Computed values

Cr₂Co₃ (I4/mmm), under 20 GPa pressure
functional: DFT (PBEsol)
cell parameter a: 2.392 Å
unit-cell parameter c: 16.97 Å
ρ_calc: 9.606 g/cm^3
average nearest-neighbour interatomic distance: 2.389 Å
shortest bond length from Cr to its first coordination sphere: 2.392 Å
first-shell Cr bond distance (max.): 2.402 Å